SrLaAgIn [No. 216] / BEEF-vdW / D(E) averaged from about 0.2 eV below to about 0.2 eV above E_F: 0.814 states/eV per atom / mean Fermi velocity ⟨v_F⟩: 3.691 10⁵ m/s
NbSnS₂Se₂ [No. 187], at 2 GPa / TPSS / D(E) averaged from about 0.2 eV below to about 0.2 eV above E_F: 0.553 states/eV per atom
Hf₂GaAs₃ [No. 115] / DFT (PBEsol) / D(E) averaged from about 0.2 eV below to about 0.2 eV above E_F: 0.324 states/eV per atom / VRH shear modulus G: 71.90 GPa / aggregate Young's modulus Y (VRH): 180.4 GPa / C11: 221.3 GPa / C12: 69.60 GPa / C13: 72.11 GPa
ScZr₃O [No. 221] / DFT-LDA / D(E) averaged from about 0.2 eV below to about 0.2 eV above E_F: 0.994 states/eV per atom / VRH shear modulus G: 66.11 GPa / aggregate Young's modulus Y (VRH): 170.3 GPa / C11: 209.5 GPa / C12: 95.73 GPa / C44: 73.09 GPa